First-principles data

| compound | symmetry | system | theory | remark | result |
|---|---|---|---|---|---|
| CCHCHC(C)CC* dissociation into CCHCHC(C)C* and C* on Ir(211) | - | - | RPBE//rev-vdW-DF2 | not checked against measurements | reaction energy (each species adsorbed separately) -0.19 eV |
| wurtzite GaN with B on 4.17% of the cation sites | - | (0001) film at -3% biaxial strain, one quasi-random Ga46B2N48 cell | r2SCAN+rVV10 | - | mean Bader charge of Ga 1.67 e; mean Bader charge of B 2.24 e; mean Bader charge of N -1.70 e |
| the reaction Ta(NH2)Cl3* → Ta(HCl)(NH)Cl2* on N-terminated ε-TaN(10-11) | - | - | harmonic transition-state theory on optB88-vdW//rev-vdW-DF2 | the same calculation in rev-vdW-DF2 missed its lab check on barriers | log10 of the forward rate constant in s⁻¹ (200 °C) -4.5; log10 of the forward rate constant in s⁻¹ (300 °C) -1.3; log10 of the forward rate constant in s⁻¹ (400 °C) 0.9; log10 of the backward rate constant in s⁻¹ (300 °C) 6.7 |
| one Cl atom replacing one O atom in amorphous In-Zn oxide (In:Zn atomic ratio 2:1) | - | O site, d(O–In) = 2.11, 2.14, 2.16 Å and d(O–Zn) = 2.39 Å in the defect-free cell | DFT-HSE06 | a learned potential made the glass; not checked against measurements; one site in one model; includes a lasting rearrangement of the glass | transition level below conduction band (+1/-1) -0.72 eV |
| hydroxylated rutile SnO2(110), with 4.7 terminal OH and 4.7 bridging OH per nm², after adsorbing 3.1 HCl per nm² | - | 1.29 nm² supercell | r2SCAN+rVV10 | sensitive to the slab's thickness | highest occupied level of the slab's upper half (relative to vacuum) -7.50 eV; lowest unoccupied level of the slab's upper half (relative to vacuum) -5.66 eV |
| reaction CoI₂(g) → CoI(g) + I(g) | - | - | r2SCAN-D4//ωB97X-D3(BJ) | not checked against measurements; includes a large, rough spin-orbit shift | bond dissociation energy at 0 K 3.10 eV |
| YMgPd | P6̄2m, No. 189 | crystal structure from r2SCAN | DFT-PBEsol | - | product ρλ of resistivity and mean free path (constant mean free path, along a) 22.7 ×10⁻¹⁶ Ω m²; product ρλ of resistivity and mean free path (constant mean free path, along c) 10.2 ×10⁻¹⁶ Ω m²; product ρλ of resistivity and mean free path (constant mean free path, from the conductivity's mean over directions) 16.2 ×10⁻¹⁶ Ω m² |
| clean (111) facet of Cu | - | reaction MoCl5 → MoCl4* + Cl* at a full inhibitor layer of acetylacetone (enol) (bound by Hacac → C5H7O2* + ½ H2; 2.7 per nm²), less one molecule per cell,, surface cell area 1.48 nm² | rev-vdW-DF2//r2SCAN+rVV10 | not checked against measurements; an unconfirmed saddle | transition-state energy (relative to the separated reactants) -2.73 eV; activation barrier (from the adsorbed state) 0.30 eV; shift of the transition-state energy by the inhibitor (inhibited less uninhibited surface, each at its best site) -0.34 eV |